{"compound": "amorphous InGaZnO4 cooled from the melt at 270 K/ps", "system": "O atom (neighbours Ga at 1.89 Å (which has 4 O), In at 2.08 Å (3 O), In at 2.17 Å (5 O); 3.21 Å from the defect) at an O vacancy holding one H (charge 0; as H on metal; the missing O was bonded to 2 In, 1 Ga and 1 Zn; nearest metals Ga at 1.8 Å, Zn at 2.0 Å, In at 2.3 Å, In at 3.6 Å and In at 3.7 Å)", "method": "LAK on r2SCAN geometries", "remark": "not checked against measurements; a learned potential made the glass; this form is never the stable one in HSE06", "¹⁷O Fermi contact term [MHz]": -68.4, "¹⁷O hyperfine principal value (smallest in magnitude) [MHz]": -56.5, "¹⁷O hyperfine coupling A_yy (intermediate-magnitude principal value) [MHz]": -57.1, "¹⁷O hyperfine principal value (largest in magnitude) [MHz]": -91.4}